Zr2SeS in Imma was studied in PBEsol, where its E_form equals -1.44 eV per atom.
Within HSE06, Hg2Be3S3Te2 in R3m is found to have an E_form of -0.45 eV per atom.
Ca4AsPO in I4mm was studied in MS2 (remark: doubtful: it includes the strain energy of another functional's geometry), where its E_form equals -1.78 eV per atom.
Within PBEsol, Hf2NS in P6_3/mmc is found to have an E_form of -1.66 eV per atom.
Rh4Bi4Se3S in R3 was studied in HSE06, where its E_form equals -0.59 eV per atom.
Within PBEsol, fergusonite yttrium orthoniobate is found to have an E_form of -3.30 eV per atom.
Co4Al5Si3 in P-43m was studied in GAM, where its E_form equals -0.03 eV per atom.
YNiAgZn in R3m was studied in LDA (remark: doubtful: it includes the strain energy of another functional's geometry), where its E_form equals -0.28 eV per atom.
Ga2Al4N3As3 in P3m1 was studied in HSE06, where its E_form equals -0.43 eV per atom.
Pt4TeS3 in Pm was studied in r2SCAN (remark: doubtful: it includes the strain energy of another functional's geometry), where its E_form equals -0.19 eV per atom.
SrRuTeO6 in P312 was studied in r2SCAN, where its E_form equals -1.71 eV per atom.
SnO2 in P3221 was studied in r2SCAN, where its E_form equals -1.45 eV per atom. Experimentally, SnO2 (P42/mnm) has a formation enthalpy of -577.6 kJ/mol (298 K).
Within MS2, ScIn2N3 in P-3m1 is found to have an E_form of -0.56 eV per atom.
NaLiCuPS4 in I-4 was studied in MS2 (remark: doubtful: it includes the strain energy of another functional's geometry), where its E_form equals -0.76 eV per atom.
Within HSE06, CrRu2Sn in R-3m is found to have an E_form of -0.27 eV per atom.
Within LDA, Mo2CuB2 in Immm (remark: doubtful: it includes the strain energy of another functional's geometry) is found to have an E_form of -0.32 eV per atom.